## orthorhombic YRhAgAu in Pmmm, no. 47
r²SCAN results
calculated band-gap energy: 0.00 eV

## NaAg3F6 in Amm2
HSE results
calculated band-gap energy: 0.54 eV

## tetragonal SrCaSi in P4/nmm, no. 129
r²SCAN results
calculated band-gap energy: 0.61 eV

## monoclinic Ti₄AsSe₅ in C2/m, no. 12
HSE results
calculated band-gap energy: 0.00 eV

## monoclinic CsNI in C2/m, no. 12
HSE results
calculated band-gap energy: 4.43 eV

## trigonal Ge₃TeSe₂ in P3m1, no. 156
GW (G0W0 from r2SCAN) results
calculated band-gap energy: 0.69 eV

## C11H21N2O5P in P21
r2SCAN+rVV10 results
calculated band-gap energy: 4.36 eV

## monoclinic AuTeO₄ in P2₁/c, no. 14
HSE results
calculated band-gap energy: 0.63 eV

## Li3AlSiO5 in Pna21
HSE results
calculated band-gap energy: 6.79 eV

## monoclinic Sr₄Bi₂O₉ in P2₁/c, no. 14
HSE results
calculated band-gap energy: 2.36 eV

## triclinic AuSc₃O₆ in P-1, no. 2
HSE results
calculated band-gap energy: 3.49 eV

## CsRbSiOSeS in C2/m
HSE results
calculated band-gap energy: 4.11 eV